Benchmark for CaTm2S4 (Pnma)

Density: calculated: r2SCAN 5.25 g/cm³ | experiment: 5.25 g/cm³ (orthorhombic)